crystal  symmetry  case  functional  remark  surface energy [J/m²]
(112̄1)-oriented Be₂HgP₂ surface  P3̄m1, trigonal  -  r²SCAN+rVV10  perhaps lowered by a distortion  0.5
M'-YTaO4  P2/c  (010) surface  r²SCAN  -  0.8
(001)-oriented CdZnCl₄ surface  P4̄2m, tetragonal  -  r²SCAN+rVV10  -  0.1
(001)-oriented Co₂Al₉ surface  P2₁/c, monoclinic  no spin  r²SCAN  -  1.6
(111)-oriented V₃W surface  Pm3̄n, cubic  -  r²SCAN  -  3.0
(221)-oriented LuGa₂Al surface  Cmcm, orthorhombic  -  r²SCAN  -  1.1
Ag2HgCl4  Cmmm  (110) surface  r²SCAN+rVV10  -  0.3
(041)-oriented LaPd₄Ag surface  Cmmm, orthorhombic  -  r²SCAN  -  1.3
(224̄3)-oriented Zr₈Tc surface  R3̄, rhombohedral  -  r²SCAN  -  1.7
(0001)-oriented ScInSb₂B₃N₃Te₆ surface  P3, trigonal  -  r²SCAN+rVV10  -  0.1
(112̄0)-oriented YAlH₆ surface  R3̄m, rhombohedral  -  r²SCAN+rVV10  -  0.5
(010)-oriented BaZn₃GeN₄ surface  Cm, monoclinic  -  r²SCAN  -  1.3
(311)-oriented manganese(II) chloride surface  Fd3̄m, cubic  -  r²SCAN+U+rVV10  -  0.4
(121)-oriented PaTa₂B₃O₁₂ surface  C2/c, monoclinic  -  r²SCAN  -  0.5
Si5C6  R-3c  (10-10) surface  r²SCAN  -  2.5
LiBaH3  Pm-3m  (221) surface  r²SCAN  -  0.7
(001)-oriented Rh₆Sn₅Bi surface  P2₁/m, monoclinic  -  r²SCAN  -  1.1
(101̄1)-oriented BaAg₂ surface  P6/mmm, hexagonal  -  r²SCAN  -  0.5
Y2NiRh  Fm-3m  (110) surface, no spin  GGA-PBEsol  -  1.3
(112̄0)-oriented GaSi₄As surface  P6₃mc, hexagonal  -  r²SCAN+rVV10  -  1.4
(101̄4)-oriented Rb₃LuGe₂O₇ surface  P6₃/mmc, hexagonal  -  r²SCAN  perhaps lowered by a distortion  0.9
(001)-oriented Y₂Bi₄O₈Te surface  P4/mmm, tetragonal  -  r²SCAN  may be polar  0.7
Au3Hg  P-3m1  (10-11) surface  r²SCAN  -  0.4
(114)-oriented NbW₃ surface  Immm, orthorhombic  -  r²SCAN  -  3.5